Simulation summary

formula, symmetry, method, incompressibility [GPa]
monoclinic VNi2S3, P2_1/m, r²SCAN+rVV10, 44
R-phase Al30Mg23, -, r2SCAN meta-GGA, 62